First-principles data

SiSn(001) [I213, no. 199], 7.1 Å film, hydrogen-capped by DFT (PBEsol) -> E_surf with the bulk solid and H2 molecules as reference states 0.172 J m⁻²
SnGe3(110) [Pmm2, no. 25], 10.6 Å film, hydrogen-capped by DFT (r2SCAN) -> E_surf with the bulk solid and H2 molecules as reference states 0.442 J m⁻²
Ge [P43212], (100) surface, 8.9 Å film, hydrogen-capped by optB88-vdW (remark: doubtful: it includes the strain energy of another functional's geometry) -> E_surf with the bulk solid and H2 molecules as reference states 0.440 J m⁻²
SnGe(10-10) [P63mc, no. 186], 7.5 Å film, hydrogen-capped by DFT (r2SCAN) -> E_surf with the bulk solid and H2 molecules as reference states 0.373 J m⁻²
SnGe2(110) [Imma, no. 74], 9.9 Å film, hydrogen-capped by PET-OMat-S (machine-learned potential) -> E_surf with the bulk solid and H2 molecules as reference states 0.304 J m⁻²
Si(100) [C2/m, no. 12], 12.0 Å film, hydrogen-capped by DFT (PBEsol) -> E_surf with the bulk solid and H2 molecules as reference states 0.094 J m⁻²
Sn3Ge2Si(100) [I-4m2, no. 119], 6.5 Å film, hydrogen-capped by r2SCAN+D3(BJ) -> E_surf with the bulk solid and H2 molecules as reference states 0.474 J m⁻²
Ge5Si(001) [C2/m, no. 12], 10.2 Å film, hydrogen-capped by DFT (r2SCAN) -> E_surf with the bulk solid and H2 molecules as reference states 0.532 J m⁻²